First-principles data

compound, symmetry, system, theory, remark, result
amorphous phosphosilicate with a 1:8 phosphorus-to-silicon atom ratio (represented by Si32P4O74), -, "reaction Si-O + NH3 → Si-NH2 + H-O of one molecule with one Si-O bond, at one typical 1.6 Å bond of the attacked SiO4 unit, leaving O shared by 2 Si with a bond angle of 161°, molecule adjacent prior to reaction", r2SCAN+rVV10, the glass is a bond-switching model, d(Si–O) between the attacked and leaving atoms 1.61 Å; Si–N distance (attacked atom to the molecule's N) 4.01 Å; r(N_mol···H_transferred) 1.02 Å; d(O_leaving–H_transferred) 4.53 Å
gas-phase dissociative electron attachment e⁻ + InMeF(dmp) → InF(dmp) + CH3⁻, -, dmp: 3-dimethylaminopropyl, PBE0-D3(BJ)//ωB97X-D3(BJ), not checked against measurements, 0 K thermochemical threshold energy 2.73 eV
the aqueous equilibrium HBr ⇌ Br⁻ + H⁺, -, -, ωB97M-V/SMD//B3LYP-D4 with 12 explicit outer waters, the method's mean absolute error on like measurements is 1.1 log units; a species often fell apart among outer waters, −log₁₀ Ka (T = 25 °C) -12.6; standard Gibbs energy of reaction (ΔrG°) at 25 °C -71.7 kJ mol⁻¹
neutral B atom interacting with a neutral V atom in vacuum, -, "lowest electronic state obtained, classical binary collision, repulsive part of the potential only, vanadium on boron at rest, incident energy in the lab frame", scalar-relativistic r2SCAN, not checked against measurements, nuclear stopping cross section at 571 eV 297 eV Å²; nuclear stopping cross section at 1714 eV 499 eV Å²; nuclear stopping cross section at 5712 eV 697 eV Å²; nuclear stopping cross section at 17137 eV 821 eV Å²
amorphous InGaZnO4 with a low mass density of 5.53 g cm⁻³, -, "O atom (bonded to 1 In, 1 Ga and 2 Zn; 3.71 Å from the defect) at an O vacancy holding one H (charge +1; as H on metal; the missing O was bonded to 1 Ga and 2 Zn; nearest metals Ga at 1.7 Å, Zn at 1.8 Å, Zn at 2.4 Å, Zn at 3.3 Å and Zn at 3.4 Å)", LAK on r2SCAN geometries, such values missed their lab check; a learned potential made the glass, ¹⁷O C_Q -2.39 MHz
tetragonal WSi2, I4/mmm, "(111) top surface, current along [1-10], single crystal with fully diffuse surfaces", r2SCAN + a Boltzmann size-effect model, not checked against measurements; its bulk resistivity comes from a calculation that missed its lab check, "film resistivity ρ at t = 5 nm, T = 295 K 51.0 micro-ohm cm; film resistivity ρ at t = 10 nm, T = 295 K 33.8 micro-ohm cm; film resistivity ρ at t = 20 nm, T = 295 K 23.8 micro-ohm cm"
interstitial O at the Σ27 35.4° asymmetric GB (1 -4 1)/(-11 -4 5) in fcc Cu, -, "site at rank 30 of 91 in descending stability according to a machine-learned interatomic potential, solute atoms per area 1.23 nm⁻²", DFT (r2SCAN), -, nearest-neighbour O–Cu spacing (minimum) 1.93 Å; Bader charge of the O solute -1.10 e; atomic volume of the O solute (Voronoi) 9.8 Å^3
"HfO2 in the centrosymmetric, antipolar orthorhombic Pbca structure", -, at zero stress, HSE06 on r2SCAN+rVV10 geometries, -, theoretical energy gap 6.1 eV
Mo(CH3C(O)CC(CH3)O)(acac) adsorbed on Mo(110), -, acac: acetylacetonate, rev-vdW-DF2, -, largest Mo-O bond length inside the adsorbate 2.12 Å; largest C-O bond length inside the adsorbate 1.43 Å; molybdenum–carbon bond length in the adsorbate 2.32 Å
Si0.5Ge0.5(100)-(2×1) with the dangling bond of every dimer atom saturated by one H, -, "O atom (in C2H5O2; bonded to H and C) of reacted acetic acid (turned into C2H5O2 (with H from the slab, on Si)), surface coverage 0.82 nm⁻²", r2SCAN+rVV10, one random arrangement of the alloy; other products may be lower, d(O–H) 0.97 Å; d(O–C) 1.41 Å; height z (z = 0 at the top heavy atom of the adsorbate-free surface) 1.5 Å
process GeCl3(NCO)(g) + e⁻ → GeCl2(NCO)(g) + Cl⁺(g) + 2e⁻, -, -, B2GP-PLYP-D3(BJ)//ωB97X-D3(BJ), not checked against measurements, 0 K thermochemical threshold energy 16.72 eV
gaseous SeMeBr, -, name: bromo(methyl)selenium, binary-encounter-Bethe (BEB) theory on Hartree-Fock orbitals with an ωB97M-V threshold, not checked against measurements, maximum total electron-impact ionization cross section 11.2 Å²; electron impact energy at maximum σ_ion 62 eV